Simulation summary

r²SCAN+D3(BJ) run on rhombohedral AlGaN2 (No. 160), +1% strain applied along the [11-20] axis finished: computed band gap Eg = 3.20 eV